Sn₄AsTe₇ (P-3m1), S(Te) defect (site 4 of 4), 1 in 21 | HSE06 hybrid DFT (remark: doubtful: it includes the strain energy of another functional's geometry) | ΔE_sub 0.33 eV
lithium lanthanum iron oxide LiLa₂FeO₆ (R-3), Be(Fe) defect, 1 in 4 | r2SCAN meta-GGA (remark: not the ground state; doubtful) | ΔE_sub 3.06 eV
francium lead antimonide FrPbSb (C2/m), Te(Sb) defect, 1 in 12 | DFT (PBEsol) | ΔE_sub -0.57 eV
Ba-Au-Sn compound BaAuSn₃ (I4mm), Pd(Au) defect, 1 in 5 | PET-MAD-S 1.6 (machine-learned potential) | ΔE_sub -0.70 eV
AgAl₃As₂Te₂ (P-4m2), S(Te) defect, 1 in 8 | DFT-LDA (remark: doubtful: it includes the strain energy of another functional's geometry) | ΔE_sub -1.04 eV
lead cadmium tin selenide PbCdSn₂Se₄ (P-1), Sb(Pb) defect, 1 in 4 | r2SCAN+SOC (remark: doubtful: it includes the strain energy of another functional's geometry) | ΔE_sub 1.44 eV
NbMoSi₂C₄ (P3m1), In(Mo) defect, 1 in 4 | r2SCAN meta-GGA | ΔE_sub 0.57 eV
zirconium tin sulfide Zr₂SnS₆ (P-3m1), Te(S) defect (site 3 of 3), 1 in 24 | rVV10 | ΔE_sub 1.41 eV
Ti6Cr2C3N5 (P1), P substituting for N (site 4 of 5), 1 in 10 | r2SCAN meta-GGA | ΔE_sub 3.82 eV
La-Ag-Zn compound LaAg₄Zn (F-43m), Ni(Ag) defect, 1 in 16 | r2SCAN meta-GGA | ΔE_sub 0.34 eV
chromium tin oxide CrSnO₂ (P6₃/mmc), Al(Cr) defect, 1 in 8 | DFT-LDA (remark: doubtful: it includes the strain energy of another functional's geometry) | ΔE_sub -2.66 eV
K₂MoO₂S₂ (C2/c), Te(S) defect, 1 in 8 | SOGGA (remark: doubtful: it includes the strain energy of another functional's geometry) | ΔE_sub 1.15 eV
barium indium oxide Ba₃In₂O₆ (I4/mmm), Zr(In) defect, 1 in 6 | r2SCAN+SOC (remark: doubtful: it includes the strain energy of another functional's geometry) | ΔE_sub -5.02 eV
iridium copper oxide IrCu₂O₅ (C2/c), Se(O) defect (2-fold site), 1 in 30 | HSE06 hybrid DFT (remark: doubtful: it includes the strain energy of another functional's geometry) | ΔE_sub 2.30 eV
titanium niobium silicide Ti₂NbSi₂ (P4/mbm), Zr(Ti) defect, 1 in 12 | DFT-LDA (remark: doubtful: it includes the strain energy of another functional's geometry) | ΔE_sub 0.04 eV
LaPtBN (P4/nmm), Zr(La) defect, 1 in 8 | MACE-MPA-0 (machine-learned potential) | ΔE_sub 1.77 eV
Sn₃PtS₆Se₂ (P3m1), As(Se) defect (next to 3 Pt), 1 in 6 | DFT-LDA (remark: doubtful: it includes the strain energy of another functional's geometry) | ΔE_sub 0.74 eV
scandium hafnium niobium oxide ScHf₂NbO₈ (C2), N(O) defect (4-fold site), 1 in 16 | DFT-LDA (remark: doubtful: it includes the strain energy of another functional's geometry) | ΔE_sub 5.02 eV
Zr3C2Sn (P63/mmc), Mo substituting for Zr (3-fold site), 1 in 18 | MS-PBEl (remark: doubtful: it includes the strain energy of another functional's geometry) | ΔE_sub 2.20 eV
CuBC₄N₄ (P-43m), Cl(N) defect, 1 in 16 | r2SCAN meta-GGA (remark: doubtful: it includes the strain energy of another functional's geometry) | ΔE_sub 2.59 eV
potassium hafnium tantalum oxide K₂HfTaO₆ (Fm-3m), La(K) defect, 1 in 8 | optB88-vdW (remark: doubtful: it includes the strain energy of another functional's geometry) | ΔE_sub -7.51 eV
δ-SrSiO₃, Lu(Sr) defect (site 3 of 3), 1 in 6 | DFT (PBEsol) | ΔE_sub 1.77 eV
ilmenite CdSnO₃ (R-3), Hf(Sn) defect, 1 in 8 | r2SCAN meta-GGA (remark: doubtful) | ΔE_sub -5.37 eV
Cd₂GeAs₄ (Pnma), Pb(Cd) defect, 1 in 8 | r2SCAN+rVV10 | ΔE_sub 0.80 eV